First-principles data

[r2SCAN+rVV10] C24H24FeN6O2S2 in #2: 2p orbital population per C atom (occupied states) = 2.5, occupied C 2p band center relative to the valence band maximum = -6.62 eV, 2p orbital population per O atom (occupied states) = 4.6, occupied O 2p band center relative to the valence band maximum = -6.17 eV, 3p orbital population per S atom (occupied states) = 4.3, occupied S 3p band center relative to the valence band maximum = -3.57 eV
[DFT (r2SCAN)] Sr2HfO4 in P42/ncm: size of the Hf NMR quadrupolar coupling C_Q = 507 MHz, Hf NQR frequency ν_NQR (highest line) = 108 MHz